Computed values

| Crystal | Space group | Case | Theory | Remark | Formation energy [eV] |
|---|---|---|---|---|---|
| orthorhombic Au$_{3}$Ag$_{2}$In | Pmmn | neutral vacancy on the Ag sublattice ($\mathrm{V_{Ag}}$), supercell size: 24 atoms, reference: pure elements | PBEsol | - | 0.6 |
| hexagonal LaPd$_{4}$B | P6/mmm | neutral vacancy on the Pd sublattice ($\mathrm{V_{Pd}}$) (6-fold site), supercell size: 36 atoms, reference: pure elements | PBEsol | - | 1.6 |
| monoclinic Li$_{5}$IrO$_{4}$ | C2/m | neutral vacancy on the Li sublattice ($\mathrm{V_{Li}}$) (site 2 of 3), supercell size: 30 atoms, reference: pure elements | PBEsol | doubtful | 2.4 |
| cubic V$_{6}$PdAl | Pm$\bar{3}$ | neutral vacancy on the Pd sublattice ($\mathrm{v_{Pd}}$), supercell size: 32 atoms, reference: pure elements | LDA | doubtful: it includes the strain energy of another functional's geometry | 4.2 |